Calculated properties

Crystal, System, Theory, Remark, ⁷¹Ga quadrupole coupling C_Q (eQV_zz/h) [MHz]
amorphous InGaZnO4 with a low mass density of 5.53 g cm⁻³, "Ga atom (bonded to 4 O at 1.82 to 1.89 Å), sample 5, generated by quenching, no defect introduced", LAK on r2SCAN geometries, such values missed their lab check; a learned potential made the glass, 14.6